Within DFT (r2SCAN), a Zn atom (bonded to 4 O; 3.48 Å from the defect) at an O vacancy holding one H (charge -1; as H on metal; the missing O was bonded to 1 In, 1 Ga and 1 Zn; nearest metals Zn at 1.6 Å, Ga at 2.0 Å, In at 2.5 Å, Ga at 3.2 Å and Zn at 3.7 Å) in amorphous InGaZnO4 of low density (4.75 g/cm³) (remark: such values missed their lab check; a learned potential made the glass; metals trap two of the electrons, and in HSE06 such forms are almost never as stable as charge +1) is found to have a zinc-67 quadrupolar coupling C_Q of 32.5 MHz and an electric field gradient asymmetry parameter of 0.71.